Simulation summary

## substitutional In at the Al site 2.2 Å below the Al/Rh-terminated RhAl(110) surface
r²SCAN+rVV10 on rescaled rev-vdW-DF2 geometries results
remark: the same calculation in rev-vdW-DF2 missed its lab check on pure metals
substitution energy (In taken from gaseous InH3 minus 3/2 H2, Al returned to solid Al): -0.06 eV
segregation energy (from the like site 4.3 Å deep, negative if this site is favored): -0.01 eV

## amorphous-phase InGaZnO₄, Ga atom (bonded to 4 O; 3.75 Å from the defect) at an O vacancy (charge +2; the missing O was bonded to 3 In and 1 Ga; nearest metals In at 2.2 Å, Ga at 2.2 Å, In at 2.4 Å, In at 2.9 Å and Zn at 3.5 Å)
LAK on r²SCAN geometries results
remark: such values missed their lab check; a learned potential made the glass
quadrupole coupling C_Q of ⁷¹Ga: -11.7 MHz

## β-Si3N4(0001) with 6.0 NH2 and 6.0 NH per nm², etch step (*N)SiF3 + MeOH(g) → *NH + SiF3(OCH3)(g) (MeOH breaking the last Si-N back bond; once the site has reacted with 2 HF; the site also has a dative bond), 1.50 nm² cell
RPBE//r²SCAN+rVV10 results
remark: not checked against measurements; the reference surface relaxed to a lower form
adsorption energy before reaction (negative if bound): -0.12 eV
reaction energy (from the separated reactants to the separated products): -0.69 eV
reaction energy (from the separated reactants to the adsorbed products, before desorption): -0.60 eV
desorption energy of the gaseous product: -0.09 eV

## a-HfO₂ (6.7 OH/nm²), reaction O-H* + HfCl4 → O-HfCl3* + HCl at a full inhibitor layer of 2,2,6,6-tetramethyl-3,5-heptanedione (enol) (bound by Hthd + OH* → C11H19O2* + H2O; 1.7 per nm²), less one molecule per cell,, 1.19 nm² supercell, gas pressure 10 Pa
transition-state theory on ωB97M-V//r²SCAN+rVV10 results
remark: not checked against measurements; an unconfirmed saddle; one patch of a glass that a learned potential made; with estimated vibrations
log10 of the net rate per site in s⁻¹, ignoring competing reactions (150 °C): 1.9
log10 of the net rate per site in s⁻¹, ignoring competing reactions (250 °C): 4.0
log10 of the net rate per site in s⁻¹, ignoring competing reactions (350 °C): 4.1

## wurtzite AlN with Gd on 16.7% of the cation sites, stress-free, one quasi-random Al40Gd8N48 cell
r2SCAN results
longitudinal sound speed along c at open circuit: 8.49 km/s

## tetragonal BaTiO₃ (space group P4mm), copper at an interstitial site (Cuᵢ), under the most favourable growth conditions for the dopant, Δμ_Cu = 0 eV relative to the elemental phase
r²SCAN with HSE06 band edges results
remark: the perfect host is probably unstable at 0 K; a lower state may be missing; not checked against measurements
formation energy with Fermi level at valence band top (charge +3): -2.62 eV
formation energy with Fermi level at valence band top (charge +2): -1.36 eV
formation energy with Fermi level at valence band top (charge +1): 1.26 eV
formation energy with Fermi level in mid gap: 1.95 eV

## bare W(110), reaction C6H6N* + NH3 → aniline + NH2* at a full inhibitor layer of aniline (bound by aniline → C6H6N* + ½ H2; 2.0 per nm²), 1.48 nm² cell, gas at 10 Pa
transition-state theory on optB88-vdW//r²SCAN+rVV10 results
remark: r2SCAN+rVV10 missed its lab check on layers' densities and losses; the reference surface relaxed to a lower form
Arrhenius activation energy of desorption of the gaseous product (250 °C): 1.44 eV
log10 of the rate constant of desorption of the gaseous product in s⁻¹ (250 °C): 6.0

## clean (111) surface of copper, Cl atom (in CH3Cl2Si; bonded to Si) of reacted SiMeCl3 (split into CH3Cl2Si (on Cu) and Cl (on Cu)), at a coverage of 1.14/nm²
RPBE ΔSCF on r²SCAN+rVV10 geometries results
remark: not checked against measurements; other products may be lower
core-level Cl 2p3/2 binding-energy shift (relative to Cl bonded to Si in gaseous SiMeCl3, after adding the adsorbate-free surface's work function): -2.67 eV

## intermediate of the GeH₂(OH)-TeGeH₃ + HF reaction (GeTe cluster model, Ge–Te cleavage, in water), 3 further explicit waters, etchant at 1 mol/L, associative path; at this point: adduct
ωB97M-V/SMD//B3LYP-D4 results
Ge-Te Wiberg bond order (bond to the leaving group): 0.65
intrinsic atomic orbital charge on the central Ge: 0.95 e
intrinsic atomic orbital charge on the leaving Te: -0.47 e
Ge-F Wiberg bond order (new bond): 0.37

## MgO (space group Fm-3m), Sb on Mg's site, charge +3, no free-carrier scattering, 1e20 defects/cm³
r²SCAN + T-matrix and Boltzmann transport results
remark: this method missed its lab check on dopants that give free carriers; the defect's scattering is probably a little low
lattice thermal conductivity at 200 K: 50.6 W/(m K)
lattice thermal conductivity at 400 K: 28.5 W/(m K)
lattice thermal conductivity at 600 K: 19.5 W/(m K)

## LaPdIn₂ (space group Cmcm), at the r2SCAN equilibrium geometry, lattice constants ordered a < c < b
LAK results
product ρλ of resistivity and mean free path (constant mean free path, along a): 18.6 ×10⁻¹⁶ Ω m²
product ρλ of resistivity and mean free path (constant mean free path, along b): 17.1 ×10⁻¹⁶ Ω m²
product ρλ of resistivity and mean free path (constant mean free path, along c): 17.7 ×10⁻¹⁶ Ω m²
product ρλ of resistivity and mean free path (constant mean free path, from the conductivity's mean over directions): 17.8 ×10⁻¹⁶ Ω m²

## hydrogen-covered (0001̄) face of 4H-SiC with bilayer-height steps, band of the Si-H stretch of SiH bonded to three C (2 modes per cell) at the reacting site before the step H* + H* → H2(g) (at two neighbouring atoms of a step's edge (Si-H and Si-H); with very narrow terraces), cell area 2.6 nm²
r²SCAN+rVV10 results
remark: not checked against measurements
infrared intensity (per cell, field normal to the surface): 12 km/mol

## freestanding (101)-oriented Hf₀.₅Zr₀.₅O₂ thin film 16 cation layers thick, cut from the ferroelectric orthorhombic Pca2_1 phase, bare faces, alternately stacked Hf and Zr planes, polar direction parallel to c
r²SCAN+rVV10 results
remark: not checked against measurements; it may have no barrier to the lower form; only metastable
mean bond length of O bound to 2 cations (at the polarization's negative face): 1.99 Å
mean Bader charge of O bound to 2 cations (at the polarization's negative face): -1.24 e
mean bond length of O bound to 3 cations (at the polarization's negative face): 2.14 Å
mean Bader charge of O bound to 3 cations (at the polarization's negative face): -1.31 e

## (100)-oriented freestanding β-Ga₂O₃ (C2/m) film 6 cation layers thick, indexed on a 12.2 × 3.0 × 5.8 Å cell, 2×1 cell, with 1 × (O added as a peroxide) on each face per 35 Å² cell
r²SCAN on r²SCAN+rVV10 geometries results
remark: not checked against measurements
surface energy (mean of both faces, relative to the crystal and free O2 at 0 K): 1.21 J/m2
energy relative to the bulk β (C2/m) phase and free O2 at 0 K: 222.6 meV per cation
energy change from the bare film (per O added as a peroxide, taking up O2, negative if favorable): 1.184 eV
magnitude of the difference between its faces' vacuum levels: 0.01 eV

## hydroxylated monoclinic ZrO₂(1̄11) with 4.5 bridging OH nm⁻², reaction HfI4 → HfI3* + I*, 1.33 nm² supercell
HSE06-D3(BJ)//r²SCAN+rVV10 results
remark: r2SCAN+rVV10 missed its lab check on barriers
transition-state energy (relative to the separated reactants): -3.66 eV

## (111)A-oriented GaAs with a clean 2×2 surface, reaction As2(g) → As2* (adsorption of a growth species), 1.66 nm² surface cell
r²SCAN+rVV10 results
remark: not checked against measurements; includes a rearrangement of the surface
adsorption energy (negative if bound): -1.12 eV

## InP (F-43m) with Se on 6.25% of the P sites (1.2×10²¹ cm⁻³), periodic array of neutral dopants, at the undoped r2SCAN+rVV10 lattice, no spin-orbit coupling
r2SCAN results
remark: the same calculation in HSE06 missed its lab check
calculated change in the band gap (undoped host with as many electrons in jellium): -0.018 eV

## methylated amorphous SiO₂ with 2.8 × 10¹⁴ Si-CH₃/cm² and 1.4 × 10¹⁴ OH/cm² (SiOCH model), reaction O-H* + SiHCl3 → O-SiHCl2* + HCl, 1.45 nm² supercell
r²SCAN+rVV10 results
remark: this method missed its lab check on barriers; a higher saddle may lie on the way; one patch of a glass that a learned potential made; the slab may have a lower form
activation barrier (from the adsorbed state): 0.91 eV
transition-state energy (relative to the separated reactants): 0.42 eV

## an O vacancy in a stack of amorphous HfO2 between TiN(001) electrodes, 2.2 Å from the electrode's outer plane at interface 2, at a site bonded to 3 Hf + 1 Ti, 8.6×10¹³ per cm²
PBEsol results
remark: one site in one model; the defect moves or rebonds away from this site
number of Bader electrons that the electrode gains from the defect: 1.01

## gaseous AsS, name: arsenic monosulfide
ωB97X-D3(BJ) results
As-S distance: 1.995 Å

## asymmetric 50.1° grain boundary (2 -3 0)/(-2 8 -7) (Σ39) in CsCl-type IrAl
PBEsol + Landauer transport results
remark: the same calculation in r2SCAN missed its lab check on pure metals' clean boundaries; may not be converged
specific resistance: 8.11 fΩ m²
mean electron reflection probability (incident from the (2 -3 0) grain): 72.3 %
mean electron reflection probability (incident from the (-2 8 -7) grain): 72.5 %
Landauer conductance per area: 0.08927 ×10¹⁵ S/m²

## L12 PtCu₃, r2SCAN lattice parameters and atomic positions
r²SCAN with spin–orbit coupling + Boltzmann transport with a constant relaxation time results
remark: the same calculation in r2SCAN missed its lab check on Hall coefficients for a constant mean free path; the mean Hall coefficient's sign depends on the scattering that is assumed
ordinary weak-field Hall coefficient at 295 K (negative if electron-like): -0.364 ×10⁻¹⁰ m³/C

## hydroxylated α-Al₂O₃(0001) with 15.3 bridging OH/nm², reaction O-H* + MoOCl4 → O-MoOCl3* + HCl (first ligand exchange), 1.37 nm² surface cell
RPBE//r²SCAN+rVV10 results
remark: r2SCAN+rVV10 missed its lab check on barriers; a lower path may exist
activation barrier (from an intermediate): 0.30 eV
transition-state energy (relative to the separated reactants): 1.02 eV
reverse barrier (from an intermediate): 0.69 eV
overall barrier (largest rise from any state to a later one, desorption included): 1.02 eV

## isolated neutral Rb–Ru diatomic system, lowest electronic state found, head-on collision, vs. center-of-mass energy
scalar-relativistic Hartree-Fock results
remark: not checked against measurements
distance of closest approach (at 1 eV): 2.588 Å
distance of closest approach (at 3 eV): 2.164 Å
distance of closest approach (at 10 eV): 1.746 Å
distance of closest approach (at 30 eV): 1.448 Å
distance of closest approach (at 100 eV): 1.153 Å
distance of closest approach (at 300 eV): 0.910 Å

## reaction 11 Al3Ti(s) + Ti(CH3)2Cp2(g) → 12 TiC(s) + 33 Al(s) + 8 H2(g)
RPBE//rev-vdW-DF2 results
remark: this method missed its lab check, putting depositions too far uphill
electronic reaction energy: 0.05 eV
reaction free energy with each gas at 1 bar (200 °C): -6.24 eV
reaction free energy with each gas at 1 bar (300 °C): -7.14 eV
reaction free energy with each gas at 1 bar (400 °C): -8.06 eV

## (0001) surface of ruthenium with every fcc hollow occupied by one hydrogen atom, C atom (in C4H10AlO; bonded to H, O and 2 C) of reacted AlMe2(OiPr) (split into C4H10AlO (on Ru) and CH4 (with H from the slab, with no bond to the surface)), at a coverage of 0.99/nm²
r²SCAN+rVV10 results
remark: other products may be lower
bond length C-H: 1.10 Å
bond length C-O: 1.43 Å
bond length C-C: 1.52 Å
height above the adsorbate-free surface's top heavy atom: 3.4 Å

## polar orthorhombic (Pca21) ZrO2 with Y on 6.25% of the cation sites and compensating vacancies on 1.56% of the O sites, clamped to the polar phase's (001) plane at +1% biaxial strain, in its own lowest orientation, one quasi-random Zr30Y2O63 cell
r²SCAN+rVV10 results
remark: not checked against measurements
energy relative to the polar Pca21 film: -5.3 meV per formula unit

## PbSe (space group Fm3̄m), (111) coherent twin boundary with an anion twin plane
PBEsol on r²SCAN geometries results
remark: not checked against measurements
fault energy: 110 mJ/m²

## Cu_2 on bare Si(100)-p(2×2) featuring buckled surface dimers, no passivation, energetically preferred flat adsorption geometry
r²SCAN+rVV10 results
remark: may include a change of the surface itself
shortest Cu-Cu distance within the cluster: 2.45 Å
shortest distance to a surface Si atom: 2.28 Å
net Bader charge on the cluster: 0.06 e
net Hirshfeld spin moment on the cluster: 0.0 μB
adhesion energy against the free cluster frozen in this shape (positive if bound): 5.04 eV

## Ni3Si (space group Pm-3m), Ni vacancy
r²SCAN + transition-state theory with r²SCAN vibrations results
remark: this method missed its lab check on diffusion in compounds; uses lower magnetic states in which it wasn't relaxed
log10 of the defect's own diffusion coefficient in cm²/s at 300 °C: -11.0

## w-Al₀.₇₅Sc₀.₂₅N:Ga with Ga at 8.33% of cation sites, fully relaxed, single Al₃₂Sc₁₂Ga₄N₄₈ SQS
HSE06 results
remark: the same calculation in r2SCAN+rVV10 missed its lab check
electromechanical coupling kt²: 14.6 %

## gas-phase reaction ZnCl(OiPr) → ZnHCl + Me2CO
PBE0-D3(BJ) results
magnitude of the transition state's imaginary frequency: 647 cm-1
C-H distance in the transition state (breaking bond): 1.637 Å
Zn-O distance in the transition state (breaking bond): 1.965 Å
Zn-H distance in the transition state (forming bond): 1.651 Å